* 4H-silicon carbide, O atom occupying a C lattice site paired with an interstitial O atom, 4H polytype, charge +1, spin 1/2, on the hexagonal site of C, about Cs symmetry, nucleus: C with 4 Si at 1.87 to 1.89 Å, 4.68 Å from the atom with the most spin: HSE06 (remark: this charge is never the stable one) isotropic HFCC for ¹³C 17.8 MHz, b(¹³C) (where A∥ = a + 2b) 1.68 MHz, spin-up minus spin-down electron count in the atom's Voronoi cell 0.018 electrons, s-projected spin magnetization within the atom's PAW sphere 0.003 electrons, p-orbital spin population in the atom's PAW sphere 0.009 electrons